Calculations on the band of the O-H stretch of weakly hydrogen-bonded OH bonded to two La (one mode per cell) at the reacting site before the step O-H* + HfCl4 → O-HfCl3* + HCl on hydroxylated hexagonal La2O3(0001), with 10.0 OH per nm² (1.2 nm² cell) with rev-vdW-DF2 (remark: one of several forms of this termination) yield an average interatomic distance in the bonds that stretch of 0.972 Å.
Calculations on a Zn atom (neighbours O at 1.91, 1.98 and 2.08 Å; H at 1.63 Å; nearest metal Zn at 2.73 Å; 1.63 Å from the defect) at interstitial H (charge -1; as H on metal; nearest metals Zn at 1.6 Å, Zn at 1.7 Å, Zn at 2.0 Å, Zn at 2.7 Å and Zn at 3.4 Å) in amorphous Ga-Zn oxide (Ga:Zn = 1:2) with LAK on r2SCAN geometries (remark: such values missed their lab check; a learned potential made the glass; usually not the lowest form at this charge) yield a ⁶⁷Zn quadrupole coupling constant (C_Q) of 25.4 MHz and an asymmetry parameter η of the electric field gradient tensor of 0.78.
With RPBE, we obtain for Sn at the Σ13 (31-40)[0001] symmetric tilt grain boundary in hcp Ru (one solute atom per 0.83 nm²) (remark: only its sign in r2SCAN was checked against measurements; the host has moments that may be an artifact) a Rice-Wang ΔW_sep per solute, most favorable free-surface site on either side of the fracture (< 0 embrittling) of -1.69 eV.
Calculations on the reaction AlH(N(CH3)2)2* → Al(N(CH3)2)2* + H* on Al-terminated Ni2Al3(10-11) with rev-vdW-DF2 (remark: this method missed its lab check) yield a transition-state energy relative to the adsorbed reactant of 1.05 eV and a transition-state energy relative to the gas-phase reactant of -2.17 eV.
With r2SCAN+rVV10, we obtain for an N atom (in C4H12N2Si; bonded to 2 C and Si, and to Ir of the surface) of reacted SiH2(NMe2)2 (split into C4H12N2Si (on Ir and O), H (on O) and H (on Ir)) on Ir(111), with a quarter layer of O in fcc hollows (2×2) (coverage 0.98 per nm²) (remark: other products may be lower) a d_N-C of 1.48 Å, a d_N-Si of 1.83 Å, a bond length between adsorbate N and surface Ir of 2.21 Å and a vertical distance above the highest heavy atom of the adsorbate-free surface of 1.0 Å.
With DD-r2SCAN, we obtain for V_C-Ga_Si in 4H-SiC [P6_3mc] (lowest-energy configuration for each charge state) (remark: not checked against measurements) a relaxation volume of the defect with charge +1, electron chemical potential at the VBM of 2.0 Å³, a relaxation volume at charge +1, Fermi level at the bottom of the conduction band of 2.5 Å³, a dE_f/dε_∥ ((001) biaxial strain, tension positive, charge state +1, EF = E_VBM) of -66 meV/%, a minimum ∂E_form/∂ε over orientations, uniaxial tension along [100] with lateral relaxation, charge state +1, Fermi level at Ev of -42 meV/% and a maximum strain derivative of the defect formation energy over orientations, uniaxial tension along [100], charge state +1, Fermi level at the VBM of -18 meV/%.
Calculations on Li_Ga-As_N in GaN (charge -2, atom: Li with 4 N at 2.00 to 2.59 Å, 1 As at 2.26 Å and 3 Ga at 2.73 Å, part of the defect) with r2SCAN ΔSCF (remark: such values missed their lab check, which had only other elements) yield a Li 1s core-level binding energy shift relative to substitutional Li on the Ga site in charge state -2 of 0.19 eV, a Li 1s BE shift due to initial-state effects, relative to the Li-on-Ga defect at q = -2 of 0.49 eV and a final-state contribution to the Li 1s core-level shift relative to Li on the Ga site in charge state -2 of -0.30 eV.
With rev-vdW-DF2, we obtain for the reaction Rh(EtCp)(chd)* → Rh(cyclo[C(CHCH3)CHCHCHCH])(chd)* + H* on Rh(111) precovered with 1.3 (EtCp) per nm² (1.57 nm² cell, chd: 1,3-cyclohexadiene) (remark: this method missed its lab check on clean surfaces' barriers) a transition-state energy relative to the adsorbed reactant of 0.41 eV and a coverage-induced shift of the transition-state energy from its clean-surface value, both relative to the gas phase of 0.37 eV.
With LAK on r2SCAN geometries, we obtain for an O atom (bonded to 2 In, 1 Ga and 1 Zn; 2.64 Å from the defect) at an O vacancy (charge +2; the missing O was bonded to 1 In and 2 Ga; nearest metals In at 2.3 Å, Ga at 2.3 Å, Ga at 2.4 Å, In at 2.9 Å and In at 3.4 Å) in amorphous InGaZnO_x (In/Ga/Zn molar ratio 3/2/1) (remark: such values missed their lab check; a learned potential made the glass; includes a lasting rearrangement of the glass) a C_Q(¹⁷O) of -3.16 MHz.
With transition-state theory on r2SCAN+rVV10, we obtain for the reaction O-Al(iBu)2* + NH3 → O-Al(iBu)(NH2)* + isobutane (co-reactant's ligand exchange; following O-H* + Al(iBu)3 → O-Al(iBu)2* + isobutane; the grafted Al is bonded to one O and one OH of the surface) on α-cristobalite SiO2(101) surface with 4.9 single silanol groups/nm² (simulation cell of area 1.63 nm²) (remark: this method missed its lab check on barriers; a barrierless path may exist) a decadic logarithm of the rate of passage over the barrier (s⁻¹ per empty site) starting from gas at 1 Torr and 300 °C of 4.8, a decadic logarithm of the rate of passage over the barrier (s⁻¹ per empty site) starting from gas at 1 Torr and 400 °C of 4.5, a common logarithm of the rate coefficient in s⁻¹ for reaction from the adsorbed state at T = 100 °C of 2.3, a common logarithm of the rate coefficient in s⁻¹ for reaction from the adsorbed state at T = 200 °C of 4.5, a common logarithm of the rate coefficient in s⁻¹ for reaction from the adsorbed state at T = 300 °C of 5.9 and a common logarithm of the rate coefficient in s⁻¹ for reaction from the adsorbed state at T = 400 °C of 6.9.
Calculations on an O atom (bonded to 3 In and 1 Zn; 3.20 Å from the defect) at an O vacancy (charge 0; the missing O was bonded to 1 In and 3 Zn; nearest metals Zn at 1.7 Å, Zn at 1.7 Å, Zn at 1.7 Å, In at 2.5 Å and In at 3.4 Å) in amorphous InZnO_x (In/Zn = 1/5) with DFT-r2SCAN (remark: not checked against measurements; a learned potential made the glass; with the core hole its sign may differ) yield an O 1s binding energy shift without final-state effects, relative to the O average in the defect-free film of 0.59 eV and an O 1s binding energy shift in the initial-state approximation, relative to the same atom without the defect of 0.08 eV.
With r2SCAN + transition-state theory, we obtain for interstitial H in amorphous In-Ga oxide (In:Ga = 1:2) (180-atom sample no. 2) (remark: a learned potential made the glass; the activation energy is too high, to judge by measurements) a log10 of the defect diffusion coefficient in cm²/s for charge state +1 at 100 °C of -17.7, a log10 of the defect diffusion coefficient in cm²/s for charge state +1 at 200 °C of -14.3, a log10 of the defect diffusion coefficient in cm²/s for charge state +1 at 300 °C of -12.1 and a log10 of the defect diffusion coefficient in cm²/s for charge state +1 at 400 °C of -10.5.
Calculations on an O atom (bonded to 1 Ga and 2 Zn; 2.72 Å from the defect) at interstitial H (charge -1; as H on metal; nearest metals Zn at 1.7 Å, Zn at 1.7 Å, Ga at 3.1 Å, Ga at 3.2 Å and Ga at 3.4 Å) in amorphous GaZnO_x (Ga/Zn = 1/1) with DFT-r2SCAN (remark: such values missed their lab check; a learned potential made the glass; usually not the lowest form at this charge) yield a C_Q(¹⁷O) of 4.55 MHz and an asymmetry parameter η of the electric field gradient tensor of 0.48.
Calculations on H⁺ release from [Hf(C4H4O6)(H2O)6]²⁺ yielding [Hf(C4H3O6)(H2O)5]⁺ + H2O in water (ligand, in any protonation state: L-tartrate) with r2SCAN-D4/SMD//B3LYP-D4 with no outer waters and a literature proton hydration energy (remark: the same calculation in ωB97M-V/SMD missed its lab check; the method's mean absolute error on like measurements is 4.0 log units) yield an acid dissociation exponent at 25 °C of -3.9.
Calculations on Sc_Mg-N_O in MgO (charge 0, atom: Mg with 1 N at 2.10 Å and 5 O at 2.12 to 2.13 Å, 2.1 Å from the defect) with DFT-r2SCAN yield a QTAIM atomic charge of Mg in the ground state of 1.66 e and a shift in the QTAIM atomic charge of Mg from its value in the defect-free crystal of -0.01 e.
With DFT-r2SCAN, we obtain for Zr-doped GaAs (F-43m, 6.25% of Ga sites substituted, 1.4×10²¹ cm⁻³) (neutral dopants in a periodic supercell, undoped r2SCAN lattice parameters) an average linear lattice strain if the cell were allowed to relax of 0.652 % and a solute lattice expansion coefficient (linear strain per solute number density) of 4.75 Å³.
With scalar-relativistic ωB97M-V, we obtain for an isolated system of two neutral lutetium atoms (lowest state found, head-on (180° c.m. scattering), c.m. energies) (remark: not checked against measurements) a minimum approach distance at an energy of 1000 eV of 0.745 Å and a minimum approach distance at an energy of 3000 eV of 0.567 Å.
With r2SCAN ΔSCF, we obtain for an N atom (bonded to 6 Ti at 2.07 to 2.12 Å; 3.0 Å from the defect's centre; 2.1 Å into the electrode from the electrode's outer plane against the amorphous HfO2) at an N vacancy (4.2 Å into the electrode from the electrode's outer plane against the amorphous HfO2) in a stack of amorphous HfO2/amorphous SiO2 stack sandwiched between TiN(001) electrodes with 1.7 additional oxygen atoms/nm² (remark: atoms' shifts narrowly missed their lab check; one small model of the interface; the stack has a lower, rebuilt form) a N 1s XPS peak position in binding energy (EF = 0, calibrated to one measured peak) of 397.33 eV and a N 1s BE shift vs. the mean BE inside the defect-free electrode of 0.15 eV.
With r2SCAN+rVV10, we obtain for the reaction Al-O + H2 → Al-H + H-O of one molecule with one Al-O bond in amorphous-phase LaAlO3 (one scissile bond (1.78 Å, chosen for a low TS), attacked Al center bound to 4 O, leaving-group O to 3 Al and 1 La at 91°, 92° and 175° to the scissile bond) (remark: this method missed its lab check on reaction energies; a learned potential made the glass; other bonds change too; the search is unsure in glasses with a metal; the attacked bond doesn't fully break) a ΔG_rxn (25 °C, each gas at 1 bar) of 1.04 eV, a ΔG_rxn (400 °C, each gas at 1 bar) of 1.53 eV and a ΔG_rxn (900 °C, each gas at 1 bar) of 2.20 eV.
With DFT-r2SCAN, we obtain for an O atom (bonded to 1 In, 1 Ga and 1 Zn at 1.84 to 2.10 Å) in amorphous InGaZnO_x (In/Ga/Zn molar ratio 1/2/1) (quenched sample no. 8, free of defects) (remark: such values missed their lab check; a learned potential made the glass) a C_Q(¹⁷O) of 4.78 MHz and an asymmetry parameter η of the electric field gradient tensor of 0.49.
Calculations on GaSb [F-43m] (under a constant hydrostatic pressure of 4 GPa, in tension along [100], other stresses relaxed, stress and strain counted from the hydrostatic state) with DFT-r2SCAN yield a tensile stress (true) at 27.5% extension of 15.7 GPa, a tensile stress (true) at 28.7% extension of 15.4 GPa and a tensile stress (true) at 30% extension of 14.7 GPa.
With RPBE on r2SCAN geometries, we obtain for one impact of a neutral 35 eV Ar atom on amorphous Si3N4 bearing fluorine and NH in a rearranged geometry (perpendicular incidence, impact site 0.1 Å from the centre of the largest hollow among the top atoms, path missing H (1.7 Å below the top) by 0.24 Å and N (2.5 Å below the top) by 0.37 Å, slab temperature 0 K, at the time of peak projectile force) (remark: not checked against measurements; one trajectory, not a mean; a learned potential made the glass) a potential energy relative to the slab at rest and the projectile at infinity of 11.41 eV.
Calculations on a Si atom (bonded to 3 O at 1.62 to 1.67 Å and 1 Si at 2.48 Å; 1.4 Å from the defect's centre; 4.4 Å into the amorphous SiO2 from the interface) at an O vacancy (charge 0; 5.4 Å into the amorphous SiO2 from the interface) in a stack of SiO2 on 4H-SiC(1-100) with DFT-HSE06 (remark: one small model of the interface) yield a q_IAO(Si) in the ground state of 1.37 e.
Calculations on Ag migration by the vacancy mechanism in ScAl [Pm-3m] (on Sc's site, paired with a vacancy of Sc) with RPBE on r2SCAN geometries (remark: not checked against measurements; the whole cell distorts, so it may depend on the cell's size; an upper bound; activation energies built on it missed their lab check) yield an Em (3D) of 1.37 eV and a highest saddle-point energy for solute jumps, relative to the most stable solute–vacancy pair of 1.33 eV.
Calculations on Y_Al-Be_Al in AlN (charge 0, spin 1/2, about C1 symmetry, nucleus: Al with 4 N at 1.85 to 1.92 Å, 1.92 Å from the atom with the most spin) with PBEsol on HSE06 geometries (remark: the isotropic part lacks core polarization) yield a ²⁷Al Fermi contact coupling A_iso of -16.9 MHz and a b(²⁷Al) = (A∥ − A_iso)/2 of 0.46 MHz.
Calculations on the reaction Hf* + F* + HCl(g) → HfCl* + HF(g) at a top Hf atom (originally bonded to 6 F) on HfF4(-111) (1.78 nm² cell) with rev-vdW-DF2//r2SCAN+rVV10 (remark: not checked against measurements) yield a reaction energy of the ligand's uptake of 0.24 eV.
With DFT-r2SCAN, we obtain for near-interface V_O in a Hf0.5Zr0.5O2/SiO2/Si(001) heterostructure (0.6 Å into the amorphous SiO2 from interface 2, the first interface of SiO2 with Hf0.5Zr0.5O2, at a site bonded to 2 Si) (remark: one site in one model; a metastable level in HSE06; the carrier is trapped on other atoms nearby; not converged with the cell's size; the same calculation in HSE06 missed its lab check) a +2/+1 CTL with respect to the VBM of Si of 0.74 eV.
Calculations on the recoil ejection of H from the surface of (2×1)-reconstructed Si0.5Ge0.5(100) surface with one H bonded to each dimer atom and 3.3 HCl per nm² added afterward (individual trajectory of hydrogen recoiling perpendicularly outward from 2.10 Å below the slab's highest atom, initial kinetic energy 3.337 eV, 1 H–Ge bond to the surface, 0 K, 1.22 nm² cell) with r2SCAN molecular dynamics yield a ΔE_pot at 2.26 fs of 1.03 eV, a ΔE_pot at 5.26 fs of 2.31 eV, a ΔE_pot at 9.77 fs of 2.83 eV, a ΔE_pot at 16.15 fs of 3.05 eV and a ΔE_pot at 24.37 fs of 3.13 eV.
With HSE06 on r2SCAN geometries, we obtain for an O atom (bonded to 3 Ga; 2.75 Å from the defect) at an O vacancy (charge +2; the missing O was bonded to 2 Ga; nearest metals Ga at 2.5 Å, Ga at 2.9 Å, Ga at 3.2 Å, Ga at 3.4 Å and Ga at 3.6 Å) in Ga2O3 with an amorphous structure (remark: such values missed their lab check; a learned potential made the glass; includes a lasting rearrangement of the glass) a C_Q(¹⁷O) of 6.92 MHz.
With LDA on PBEsol geometries, we obtain for antisite disorder in Al3V [I4/mmm] (D022 structure, long-range order parameter 0.00, where 1 is ordered and 0 random, begun with parallel moments) (remark: a cell changed shape, which a film might not allow) a DOS at EF of 0.62 states/(eV atom) and a ΔE per atom with respect to the ideal crystal of 0.197 eV/atom.
Calculations on an α-PbO2-type (TiO2)_16 cell with 1 Ti → C (unstressed) with HSE06 on r2SCAN+rVV10 geometries (remark: the same calculation in r2SCAN+rVV10 missed its lab check; these methods wrongly put other TiO2 phases below rutile; the α-PbO2-type cell's phonons weren't tested) yield an energy relative to rutile of 9.1 meV per formula unit.
With DFT-HSE06, we obtain for a Nb_Zr center in monoclinic ZrO2 (charge -1, spin 1, about C1 symmetry, nucleus: Zr with 7 O at 2.05 to 2.29 Å, 3.43 Å from the atom with the most spin) an atomic spin population (Voronoi partitioning) of 0.012 electrons, a s-orbital spin population in the atom's PAW sphere of 0.002 electrons and a Nd↑ − Nd↓ in the atom's PAW sphere of 0.009 electrons.